Simulation summary

PdZrO3 in P4/mmm, tetragonal by DFT-r2SCAN -> net magnetic moment μ 0.0 Bohr magnetons per atom
ThCuSbSe in P21/c by DFT-r2SCAN -> net magnetic moment μ 0.0 Bohr magnetons per atom
HgCdO2 in Pnnm by r2SCAN+rVV10 -> net magnetic moment μ 0.0 Bohr magnetons per atom
La2Co3Ru in C2/m, monoclinic by DFT-r2SCAN -> net magnetic moment μ 0.0 Bohr magnetons per atom
ScPtSi in P-62m, hexagonal by DFT-r2SCAN -> net magnetic moment μ 0.0 Bohr magnetons per atom
MgOs2O6 in Pbcn, orthorhombic by DFT-r2SCAN -> net magnetic moment μ 0.0 Bohr magnetons per atom
CaPdSn in Pnma, orthorhombic by DFT-r2SCAN -> net magnetic moment μ 0.0 Bohr magnetons per atom
W5Si2 in P4/mmm, tetragonal by DFT-r2SCAN -> net magnetic moment μ 0.0 Bohr magnetons per atom
W3BC2 in P-6m2, hexagonal by DFT-r2SCAN -> net magnetic moment μ 0.0 Bohr magnetons per atom
Sc2SiSe5 in Fddd by r2SCAN+rVV10 -> net magnetic moment μ 0.0 Bohr magnetons per atom
ScSBr in Pmmn by r2SCAN+rVV10 -> net magnetic moment μ 0.0 Bohr magnetons per atom
MgCoPdO3 in Cm, monoclinic by r2SCAN+U (remark: the magnetic order is undecided) -> net magnetic moment μ 0.5 Bohr magnetons per atom
Ti3SiO6 in Cmcm, orthorhombic by r2SCAN+U -> net magnetic moment μ 0.0 Bohr magnetons per atom
TaNbOs8 in P4/m, tetragonal by DFT-r2SCAN -> net magnetic moment μ 0.0 Bohr magnetons per atom
Na4Li2Cu4SiTe7 in C2221, orthorhombic by HSEsol -> net magnetic moment μ 0.0 Bohr magnetons per atom
La4Co4Tl in Cmc21, orthorhombic by DFT-r2SCAN (remark: the magnetic order is undecided) -> net magnetic moment μ 0.0 Bohr magnetons per atom
Sr2Ga3Si4 in Cmc21, orthorhombic by DFT-r2SCAN -> net magnetic moment μ 0.0 Bohr magnetons per atom
NiBeB in Pnma by DFT-r2SCAN -> net magnetic moment μ 0.0 Bohr magnetons per atom
Ga2O3 in Cmc21, orthorhombic by r2SCAN+rVV10 -> net magnetic moment μ 0.0 Bohr magnetons per atom
CoGa2VTe6 in P3m1, trigonal by r2SCAN+rVV10 -> net magnetic moment μ 0.0 Bohr magnetons per atom
HfTaCr4 in F-43m, cubic by DFT-r2SCAN -> net magnetic moment μ 0.0 Bohr magnetons per atom
Sn7Ge3 in Imm2, orthorhombic by DFT-r2SCAN -> net magnetic moment μ 0.0 Bohr magnetons per atom
orthorhombic SiS2 in Ibam by vdW-DF-cx -> net magnetic moment μ 0.0 Bohr magnetons per atom
MnNb12O11 in I4/mmm by DFT-r2SCAN (remark: the magnetic order is undecided) -> net magnetic moment μ 0.0 Bohr magnetons per atom